Calculated properties

rock-salt CaS in Fm-3m was studied in DFT-HSE06, where its magnetic moment equals 0.0 μ_B/atom.
Within r²SCAN+rVV10, potassium tin arsenide (KSnAs) in P63mc is found to have a magnetic moment of 0.0 μ_B/atom.
cadmium antimonide (CdSb2) in P-3m1 was studied in r²SCAN+rVV10, where its magnetic moment equals 0.0 μ_B/atom.
Within DFT-PBEsol, nickel indium tin selenide (Ni3InSnSe2) in R-3m is found to have a magnetic moment of 0.0 μ_B/atom.
AgI in P63mc was studied in r²SCAN+rVV10, where its magnetic moment equals 0.0 μ_B/atom.
Within DFT-HSE06, GeSb2O5 in Cmc21 is found to have a magnetic moment of 0.0 μ_B/atom.
intermetallic Nd2Co2Al in Immm was studied in DFT-r2SCAN (remark: 4f moments left out), where its magnetic moment equals 0.5 μ_B/atom.
Within r²SCAN+rVV10, palladium indium selenide (Pd5InSe) in P4/mmm is found to have a magnetic moment of 0.0 μ_B/atom.
Within DFT-r2SCAN, YRu2CP in Cmcm is found to have a magnetic moment of 0.0 μ_B/atom.
Within r²SCAN+rVV10, SbSe2 in P-3m1 is found to have a magnetic moment of 0.0 μ_B/atom.
Within r²SCAN+rVV10, calcium bismuth oxide (CaBi4O9) in P2/c is found to have a magnetic moment of 0.0 μ_B/atom.
Hg2Ir2O7 in Fd-3m was studied in DFT-r2SCAN (remark: the magnetic order is undecided), where its magnetic moment equals 0.1 μ_B/atom.